{"formula": "wurtzite ZnO", "sg": "P63mc, no. 186", "case": "N_O–N_O center, charge -1, spin 1/2, about Cs symmetry, nucleus: Zn with 1 N at 1.93 Å and 3 O at 2.00 to 2.01 Å, 1.93 Å from the atom with the most spin, mean of 2 alike", "xc": "HSE06 hybrid DFT", "remark": "the isotropic part lacks core polarization", "principal ⁶⁷Zn hyperfine value (smallest in size) [MHz]": -14.7, "principal ⁶⁷Zn hyperfine value (middle in size) [MHz]": -15.3, "principal ⁶⁷Zn hyperfine value (largest in size) [MHz]": -18.4}